decomposition of adsorbed BN to adsorbed atomic B and N on silicon-terminated IrSi(011) (b < a < c axis convention) / harmonic transition-state theory on optB88-vdW//rev-vdW-DF2 (remark: the same calculation in rev-vdW-DF2 missed its lab check on barriers) / log10 kf(200 °C) in s⁻¹ -16.9 / log10 kf(300 °C) in s⁻¹ -11.7 / log10 kf(400 °C) in s⁻¹ -8.0 / 300 °C reverse rate constant per site at unit coverages, log10(k/s⁻¹) 7.9
elementary step RuO2* + * → RuO* + O* on RuAl(100) with Al termination / harmonic transition-state theory on RPBE//rev-vdW-DF2 (remark: an earlier saddle may be higher; only an estimate, as no saddle converged) / log10 kf(200 °C) in s⁻¹ 4.8 / log10 kf(300 °C) in s⁻¹ 6.2 / log10 kf(400 °C) in s⁻¹ 7.1 / 300 °C reverse rate constant per site at unit coverages, log10(k/s⁻¹) 7.6 / log10 of the reaction probability per gas-surface collision at 300 °C 0.0
reaction Rh(EtCp)(cod)* + O* → Rh(cod)* + cyclo[C(CH2CH3)(O)CHCHCHCH]* on Rh(111), cod: 1,5-cyclooctadiene / harmonic transition-state theory on rev-vdW-DF2 (remark: this method missed its lab check on barriers; the path may rise further; only an estimate, as no saddle converged) / log10 of the forward rate constant in site⁻¹ s⁻¹ at 200 °C and unit coverages 5.6 / log10 of the forward rate constant in site⁻¹ s⁻¹ at 300 °C and unit coverages 6.8 / log10 of the forward rate constant in site⁻¹ s⁻¹ at 400 °C and unit coverages 7.7 / 300 °C reverse rate constant per site at unit coverages, log10(k/s⁻¹) -2.2
CH3CH2CH2CH3(a) → CH3CH2CH2CH2(a) + H(a) step on the C49-TiSi2(021) slab terminated by Si (bulk cell with a < c < b) / harmonic transition-state theory on r2SCAN+rVV10//rev-vdW-DF2 (remark: the same calculation in rev-vdW-DF2 missed its lab check on barriers) / log10 kf(200 °C) in s⁻¹ -4.8 / log10 kf(300 °C) in s⁻¹ -2.1 / log10 kf(400 °C) in s⁻¹ -0.1 / 300 °C reverse rate constant per site at unit coverages, log10(k/s⁻¹) -7.2 / log10 of the reaction probability per gas-surface collision at 300 °C -14.7
the reaction MoOI4* → MoOI3* + I* on Mo(321) / harmonic transition-state theory on r2SCAN+rVV10//rev-vdW-DF2 (remark: the same calculation in rev-vdW-DF2 missed its lab check on barriers) / log10 kf(200 °C) in s⁻¹ 7.3 / log10 kf(300 °C) in s⁻¹ 8.2 / log10 kf(400 °C) in s⁻¹ 8.8 / log10 of the reaction probability per gas-surface collision at 300 °C 0.0
reaction Al(N(CH3)2)2* + TiCpCl3* → Al(N(CH3)2)2Cl* + TiCpCl2* on Al-terminated Al3Ti(110) / harmonic transition-state theory on optB88-vdW//rev-vdW-DF2 (remark: the same calculation in rev-vdW-DF2 missed its lab check on barriers) / log10 of the forward rate constant in site⁻¹ s⁻¹ at 200 °C and unit coverages 11.0 / log10 of the forward rate constant in site⁻¹ s⁻¹ at 300 °C and unit coverages 11.1 / log10 of the forward rate constant in site⁻¹ s⁻¹ at 400 °C and unit coverages 11.1 / 300 °C reverse rate constant per site at unit coverages, log10(k/s⁻¹) 3.2
SiH2Cl* dissociation to SiH2* + Cl* over Si-terminated TiSi(210) (lattice constants b < c < a) / harmonic transition-state theory on RPBE//rev-vdW-DF2 / log10 kf(200 °C) in s⁻¹ 12.1 / log10 kf(300 °C) in s⁻¹ 12.2 / log10 kf(400 °C) in s⁻¹ 12.3 / 300 °C reverse rate constant per site at unit coverages, log10(k/s⁻¹) 10.2
CH3CC(O)CHC* dissociation into CH3C* and CCHCO* on Ru(0001) / harmonic transition-state theory on r2SCAN+rVV10//rev-vdW-DF2 (remark: the same calculation in rev-vdW-DF2 missed its lab check on barriers) / log10 kf(200 °C) in s⁻¹ 9.8 / log10 kf(300 °C) in s⁻¹ 10.4 / log10 kf(400 °C) in s⁻¹ 10.8 / 300 °C reverse rate constant per site at unit coverages, log10(k/s⁻¹) 1.6
reaction Ni(iPr-dad)2* → Ni(CH3CH(CH3)NCHCHNC(CH3)CH3)(iPr-dad)* + H* on Al/Ni-terminated NiAl(110) precovered with 12.2 Al per nm², 1.64 nm² cell, iPr-dad: 1,4-diisopropyl-1,4-diazabutadiene / harmonic transition-state theory on RPBE//rev-vdW-DF2 (remark: may be too fast, as any rise to the separated fragments isn't counted; the reactant is unbound in this method, so this means little) / log10 kf(200 °C) in s⁻¹ 4.4 / log10 kf(300 °C) in s⁻¹ 5.8 / log10 kf(400 °C) in s⁻¹ 6.8
the reaction Ir(CH3NC(CH3)NCH2)* → Ir* + CH3NC(CH3)NCH2* on Al/Ir-terminated IrAl(110) / harmonic transition-state theory on rev-vdW-DF2 (remark: this method missed its lab check on barriers; the barrier may be too low, as DFT didn't follow the whole path) / log10 kf(200 °C) in s⁻¹ 3.1 / log10 kf(300 °C) in s⁻¹ 4.8 / log10 kf(400 °C) in s⁻¹ 6.0 / 300 °C reverse rate constant per site at unit coverages, log10(k/s⁻¹) 4.9
the reaction HCl* → Cl* + H* on Si-terminated tetragonal MoSi2(112) precovered with 3.2 CH per nm², 1.24 nm² cell / harmonic transition-state theory on r2SCAN+rVV10//rev-vdW-DF2 (remark: the same calculation in rev-vdW-DF2 missed its lab check on clean surfaces' barriers) / log10 kf(200 °C) in s⁻¹ 11.5 / log10 kf(300 °C) in s⁻¹ 11.5 / log10 kf(400 °C) in s⁻¹ 11.5 / 300 °C reverse rate constant per site at unit coverages, log10(k/s⁻¹) -7.5
the reaction SiH2OC(CH3)(CHC(CH3)(O))* → acac* + SiH2* on Si-terminated MnP-type RhSi(011) (axes b < a < c), acac: acetylacetonate / harmonic transition-state theory on RPBE//rev-vdW-DF2 / log10 kf(200 °C) in s⁻¹ 3.9 / log10 kf(300 °C) in s⁻¹ 5.6 / log10 kf(400 °C) in s⁻¹ 6.9 / 300 °C reverse rate constant per site at unit coverages, log10(k/s⁻¹) 13.1
the reaction Co(acac)2* → Co(acac)* + acac* on Al/Co-terminated CoAl(110) precovered with 5.0 CH3 per nm², 1.6 nm² cell, acac: acetylacetonate / harmonic transition-state theory on RPBE//rev-vdW-DF2 (remark: may include the slab's own magnetism; the layer rearranges into a higher form than its reference, and a lower one may exist; getting through the layer probably has a higher barrier; only an estimate, as no saddle converged; may be too fast, as any rise to the separated fragments isn't counted; the reactant is unbound in this method, so this means little) / log10 kf(200 °C) in s⁻¹ -1.8 / log10 kf(300 °C) in s⁻¹ 0.6 / log10 kf(400 °C) in s⁻¹ 2.3
the reaction CH2N* → HCN* + H* on Ni/Si-terminated NiSi(010) (axes b < a < c) / harmonic transition-state theory on r2SCAN+rVV10//rev-vdW-DF2 (remark: the same calculation in rev-vdW-DF2 missed its lab check on barriers) / log10 kf(200 °C) in s⁻¹ 3.6 / log10 kf(300 °C) in s⁻¹ 5.3 / log10 kf(400 °C) in s⁻¹ 6.6 / 300 °C reverse rate constant per site at unit coverages, log10(k/s⁻¹) 3.7
decomposition of surface-bound CH2CHCH2O to surface-bound CH2CHCH2 and oxygen adatom on Cu(111) / harmonic transition-state theory on optB88-vdW//rev-vdW-DF2 (remark: the same calculation in rev-vdW-DF2 missed its lab check on barriers) / log10 kf(200 °C) in s⁻¹ 5.7 / log10 kf(300 °C) in s⁻¹ 7.0 / log10 kf(400 °C) in s⁻¹ 7.9 / 300 °C reverse rate constant per site at unit coverages, log10(k/s⁻¹) 8.4
elementary step AlI2* + * → AlI* + I* on Al3Ta(110) with Al termination / harmonic transition-state theory on r2SCAN+rVV10//rev-vdW-DF2 (remark: the same calculation in rev-vdW-DF2 missed its lab check on barriers) / log10 kf(200 °C) in s⁻¹ 7.3 / log10 kf(300 °C) in s⁻¹ 8.3 / log10 kf(400 °C) in s⁻¹ 9.1
the reaction Al(C2H5)F* → Al(C2H5)* + F* on Al-terminated γ-TiAl(110) / harmonic transition-state theory on r2SCAN+rVV10//rev-vdW-DF2 (remark: the same calculation in rev-vdW-DF2 missed its lab check on barriers; the slab's lower magnetic state isn't used) / log10 kf(200 °C) in s⁻¹ 7.6 / log10 kf(300 °C) in s⁻¹ 8.6 / log10 kf(400 °C) in s⁻¹ 9.3 / 300 °C reverse rate constant per site at unit coverages, log10(k/s⁻¹) 11.3
reaction SiClCH3* → SiCH3* + Cl* on Si-terminated ZrSi2(021) (axes c < a < b) / harmonic transition-state theory on optB88-vdW//rev-vdW-DF2 (remark: the same calculation in rev-vdW-DF2 missed its lab check on barriers) / log10 kf(200 °C) in s⁻¹ 9.1 / log10 kf(300 °C) in s⁻¹ 9.8 / log10 kf(400 °C) in s⁻¹ 10.2 / 300 °C reverse rate constant per site at unit coverages, log10(k/s⁻¹) 4.0
CH3CHC(ads) → CH2CHC(ads) + H(ads) on Si-terminated PtSi(011) (axes b < a < c) / harmonic transition-state theory on RPBE//rev-vdW-DF2 (remark: the surface itself rearranges) / log10 kf(200 °C) in s⁻¹ -0.3 / log10 kf(300 °C) in s⁻¹ 1.9 / log10 kf(400 °C) in s⁻¹ 3.4
C2H5* dissociation into CH3* and CH2* on Co(0001) / harmonic transition-state theory on RPBE//rev-vdW-DF2 / log10 kf(200 °C) in s⁻¹ 2.3 / log10 kf(300 °C) in s⁻¹ 4.3 / log10 kf(400 °C) in s⁻¹ 5.7 / 300 °C reverse rate constant per site at unit coverages, log10(k/s⁻¹) 5.1
*CH3N → *CH2N + *H on the Al/Rh-terminated RhAl(110) facet / harmonic transition-state theory on optB88-vdW//rev-vdW-DF2 (remark: the same calculation in rev-vdW-DF2 missed its lab check on barriers) / log10 kf(200 °C) in s⁻¹ 3.3 / log10 kf(300 °C) in s⁻¹ 4.9 / log10 kf(400 °C) in s⁻¹ 6.0 / 300 °C reverse rate constant per site at unit coverages, log10(k/s⁻¹) 5.5
MoCl5* + H* → MoCl4* + HCl* on the Mo/N-terminated β-Mo2N(001) surface / harmonic transition-state theory on r2SCAN+rVV10//rev-vdW-DF2 (remark: the same calculation in rev-vdW-DF2 missed its lab check on barriers; may include the slab's own magnetism; only an estimate, as no saddle converged; further bonds break past the saddle) / log10 of the forward rate constant in site⁻¹ s⁻¹ at 200 °C and unit coverages -6.5 / log10 of the forward rate constant in site⁻¹ s⁻¹ at 300 °C and unit coverages -2.8 / log10 of the forward rate constant in site⁻¹ s⁻¹ at 400 °C and unit coverages -0.1 / 300 °C reverse rate constant per site at unit coverages, log10(k/s⁻¹) 4.4
the reaction Zn(C2H5)(acac)* → Zn(acac)* + C2H5* on Ir(111), acac: acetylacetonate / harmonic transition-state theory on r2SCAN+rVV10//rev-vdW-DF2 (remark: the same calculation in rev-vdW-DF2 missed its lab check on barriers) / log10 kf(200 °C) in s⁻¹ 11.7 / log10 kf(300 °C) in s⁻¹ 12.1 / log10 kf(400 °C) in s⁻¹ 12.3 / 300 °C reverse rate constant per site at unit coverages, log10(k/s⁻¹) 10.2 / log10 of the reaction probability per gas-surface collision at 300 °C 0.0
the reaction HI* + O* → OH* + I* on Ni-terminated δ-Ni2Si(100) (axes b < a < c) / harmonic transition-state theory on r2SCAN+rVV10//rev-vdW-DF2 (remark: the same calculation in rev-vdW-DF2 missed its lab check on barriers) / log10 of the forward rate constant in site⁻¹ s⁻¹ at 200 °C and unit coverages 11.7 / log10 of the forward rate constant in site⁻¹ s⁻¹ at 300 °C and unit coverages 11.8 / log10 of the forward rate constant in site⁻¹ s⁻¹ at 400 °C and unit coverages 11.8 / 300 °C reverse rate constant per site at unit coverages, log10(k/s⁻¹) -1.5